DFT results

## LiInHf2O6 in R3
PBEsol results
volume per atom: 12.0 Å³ per atom